Simulation summary

| Crystal | Symmetry | Case | Functional | Result |
|---|---|---|---|---|
| Al1 La1 O6 Sc2 | R3 | - | PBEsol | calculated smallest direct gap 4.281 eV |
| Mo1 S3 Se3 W2 | Cm | +0.75% biaxial strain in the (001) plane | PBE+D3(BJ) | longest distance from S to its first shell of neighbours 2.423 Å; strain normal to the (001) plane -0.435 % |